Calculated properties

At the HSE06 hybrid DFT level, a neutral As vacancy (site 3 of 5) in In4Ga2PAs5 (Pm) (24-atom cell, from the pure elements) (remark: doubtful: it includes the strain energy of another functional's geometry) shows a formation enthalpy of 2.84 eV.
According to DFT-LDA, neutral V_Al (next to 2 Al) in Y₃CuAl₃ (No. 2) (pure-element reservoirs, 28-atom supercell) (remark: doubtful: it includes the strain energy of another functional's geometry) has a formation enthalpy of 2.16 eV.
According to BEEF-vdW, neutral S_Pb (next to 5 S and 1 Se) in Pb₇S₆Se (No. 148) (pure-element reservoirs, 28-atom supercell) (remark: doubtful: it includes the strain energy of another functional's geometry) has a formation enthalpy of 2.41 eV.
According to r2SCAN meta-GGA, a neutral N vacancy in K4RuN6O12 (R-3) (46-atom cell, from the pure elements) has a formation enthalpy of 1.38 eV.
At the HSE06 hybrid DFT level, neutral Vac_C (next to 6 V) in VNbCSn (No. 164) (pure-element reservoirs, 32-atom supercell) (remark: doubtful: it includes the strain energy of another functional's geometry) shows a formation enthalpy of 1.83 eV.
At the HSE06 hybrid DFT level, neutral V_Sr (4-fold site) in Sr₅Ag₃ (No. 69) (32-atom host supercell, Sr-rich regime) (remark: doubtful: it includes the strain energy of another functional's geometry) shows a formation enthalpy of 0.66 eV.
According to r2SCAN meta-GGA, a neutral Ga-on-Rh antisite in TaRhCuGa (F-43m) (32-atom cell, from the pure elements) (remark: doubtful) has a formation enthalpy of 2.95 eV.
According to r2SCAN meta-GGA, neutral V_Mg in MgPt₂Ni (No. 123) (pure-element reservoirs, 32-atom supercell) has a formation enthalpy of 2.93 eV.
At the r2SCAN meta-GGA level, neutral V_Ru (site 2 of 3) in Ru₇IrSi₈ (No. 69) (pure-element reservoirs, 32-atom supercell) shows a formation enthalpy of 1.56 eV.
At the r2SCAN meta-GGA level, neutral Fᵢ in Na₂SnF₆ (No. 136) (pure-element reservoirs, 36-atom supercell) shows a formation enthalpy of 0.62 eV.
According to HSE06 hybrid DFT, a neutral H interstitial in Sc2HfS4 (Cmmm) (28-atom cell, from the pure elements) (remark: doubtful: it includes the strain energy of another functional's geometry) has a formation enthalpy of 0.64 eV.
According to r2SCAN meta-GGA, neutral V_Hf in HfTa₃C₂ (No. 194) (pure-element reservoirs, 48-atom supercell) has a formation enthalpy of 3.10 eV.
At the r2SCAN meta-GGA level, neutral V_Ga (site 2 of 4) in Ga₄N₃P (No. 160) (pure-element reservoirs, 32-atom supercell) shows a formation enthalpy of 4.92 eV.
According to optB88-vdW, a neutral Au-on-Ni antisite in Ni2AuGa (P4/mmm) (32-atom cell, from the pure elements) (remark: doubtful: it includes the strain energy of another functional's geometry) has a formation enthalpy of 0.85 eV.
At the r2SCAN meta-GGA level, neutral V_Cd in CaCdPH (No. 186) (pure-element reservoirs, 32-atom supercell) shows a formation enthalpy of 3.21 eV.
According to HSE06 hybrid DFT, a neutral Cd vacancy in Cd2SnO4 (C2/m) (28-atom cell, from the pure elements) (remark: doubtful: it includes the strain energy of another functional's geometry) has a formation enthalpy of 5.64 eV.